| Formula | Symmetry | Functional | Volume, as a learned potential alone relaxes it [Å³ per atom] | Formation energy, as a learned potential alone relaxes it [eV per atom] | Energy above rivals, as a learned potential alone relaxes it [meV per atom] |
|---|---|---|---|---|---|
| VCo3B4 | Pmn21 | a learned potential, which relaxed it where DFT didn't | 8.03 | -0.419 | 59 |
| Fe₂LiSbO₆ | Fdd2, #43 | the learned potential PET-OMATPES, at its own relaxed structure and not DFT's | 10.79 | -1.629 | 91 |
| EuLiF₃ | Pm-3m, #221 | the learned potential PET-OMATPES, at its own relaxed structure and not DFT's | 11.02 | -3.719 | 31 |
| Nb₂RuCsTe₆ | P-31m, #162 | the learned potential PET-MAD, at its own relaxed structure and not DFT's | 36.01 | -0.531 | 135 |
| Be₂Y₂O₅ | P-1, #2 | the learned potential PET-MAD, at its own relaxed structure and not DFT's | 11.20 | -3.330 | 159 |
| CuV₂O₆ (copper metavanadate) | P4/mmm, #123 | the learned potential PET-OMATPES, at its own relaxed structure and not DFT's | 27.02 | -2.005 | 58 |
| LiSrGaN2 | P3m1 | a learned potential, which relaxed it where DFT didn't | 12.69 | -0.647 | 90 |
| NaNiV2O6 | Immm | the learned potential PET-OMATPES, at its own relaxed structure and not DFT's | 9.57 | -2.159 | 76 |
| PdLiSe | P4/nmm, #129 | the learned potential PET-MAD, at its own relaxed structure and not DFT's | 17.05 | -0.716 | 143 |
| Cu₄CsSe₄ | Pm, #6 | the learned potential PET-MAD, at its own relaxed structure and not DFT's | 25.73 | -0.435 | 34 |
| Sb2S3 | Cm | a learned potential, which relaxed it where DFT didn't | 25.53 | -0.276 | 38 |
| Li2Mg5Pd7In6 | Pmmm | the learned potential PET-MAD, at its own relaxed structure and not DFT's | 17.32 | -0.550 | 63 |
| Ni₂TaLiSb₂ | R3m, #160 | the learned potential PET-OMATPES, at its own relaxed structure and not DFT's | 17.33 | -0.449 | -59 |
| Ni₈La₈Ca₃ | P-6m2, #187 | the learned potential PET-OMATPES, at its own relaxed structure and not DFT's | 31.47 | -0.171 | 62 |
| LaFeMoO6 | P21/m | a learned potential, which relaxed it where DFT didn't | 12.86 | -2.498 | 55 |
| Nb₂Sc₂Li₅C₃ | P-3m1, #164 | a learned potential, which relaxed it where DFT didn't | 16.96 | -0.386 | 52 |
| Lu₃Na₃Te₂O₁₂ | P1, #1 | a learned potential, which relaxed it where DFT didn't | 12.10 | -2.540 | -4 |
| Fe₂CuNaO₄ | P2₁, #4 | a learned potential, which relaxed it where DFT didn't | 12.52 | -1.480 | 96 |
| Bi₄V₃CsAs | P6/mmm, #191 | the learned potential PET-OMATPES, at its own relaxed structure and not DFT's | 29.39 | -0.218 | 146 |
| MgCs₃Cl₅ | I4/mcm, #140 | the learned potential PET-MAD, at its own relaxed structure and not DFT's | 35.05 | -2.275 | 6 |
| FePbBaO₃Br | C2/m, #12 | a learned potential, which relaxed it where DFT didn't | 18.00 | -1.885 | 98 |
| K4CO5 | P21 | the learned potential PET-MAD, at its own relaxed structure and not DFT's | 18.49 | -1.598 | 34 |
| CaAl₂O₄ (monocalcium aluminate) | R-3m, #166 | the learned potential PET-MAD, at its own relaxed structure and not DFT's | 10.89 | -3.251 | 71 |
| Li2MgPd3In2 | Pmm2 | the learned potential PET-MAD, at its own relaxed structure and not DFT's | 16.43 | -0.573 | 39 |
| ordered Hf₁.₅Ti₀.₅As | P4₂/mmc, #131 | a learned potential, which relaxed it where DFT didn't | 18.06 | -0.914 | 59 |
| Rh₆VLiB | F-43m, #216 | the learned potential PET-OMATPES, at its own relaxed structure and not DFT's | 13.02 | -0.300 | 95 |
| GdO₄H₅ | Pmn2₁, #31 | the learned potential PET-OMATPES, at its own relaxed structure and not DFT's | 8.03 | -1.737 | 13 |
| NaO5H9 | Pm | a learned potential, which relaxed it where DFT didn't | 8.57 | -1.182 | 38 |
| CrBa₃Te₅ | P6₃/mcm, #193 | a learned potential, which relaxed it where DFT didn't | 32.48 | -1.442 | 53 |
| Ni₂BH | Cmcm, #63 | a learned potential, which relaxed it where DFT didn't | 7.28 | -0.080 | 138 |
| ScLi₅S₄ | R-3m, #166 | a learned potential, which relaxed it where DFT didn't | 15.35 | -1.645 | 108 |
| Ag₅Sc₆Li₃Si₄ | P-62m, #189 | the learned potential PET-MAD, at its own relaxed structure and not DFT's | 17.96 | -0.478 | 51 |